AlCl3 adsorbate on the CoAl(110) slab with mixed Al–Co termination and a pre-existing adlayer of 6.6 CO units per nm², 0.91 nm² cell | rev-vdW-DF2 (remark: the layer rearranges into a higher form than its reference, and a lower one may exist) | closest Al(ads)–Co(surf) contact: 2.32 angstrom | minimum Al-Al bond length between adsorbate and surface: 3.08 angstrom | closest Cl(ads)–Al(surf) contact: 2.63 angstrom | closest Cl(ads)–Co(surf) contact: 2.46 angstrom | d_max(Al-Cl) within the adsorbate: 2.28 angstrom